DFT results

Task: estimate the r2SCAN with HSE06's shift result for amorphous Sn53Ga26In21 oxide (remark: a learned potential made the glass).
Answer: refractive index at a wavelength of 633 nm 2.058

Task: estimate the DFT (r2SCAN) result for magnesium in an interstitial position in glassy Si₂N₂O (mean over sites) (remark: the same calculation in HSE06 failed its lab check in oxides; a learned potential made the glass).
Answer: (2+/+) double donor level above the valence band 1.93 eV, (+/0) donor level above the valence band 2.08 eV and (2+/0) transition level above the valence band 2.00 eV